First-principles data

When an ultrathin sheet of H2 S2 Se1 Th2 in R-3m, #166 (3L) is calculated with DFT (LDA), the hole mass (harmonic mean over directions) is 0.946 m_e.

When a Bi-for-P substitution (Bi_P) in K2 P1 Rb1 in Fm-3m, #225 (site fraction 1/8) is calculated with PBEsol+D3(BJ), the substitution energy is -0.38 eV.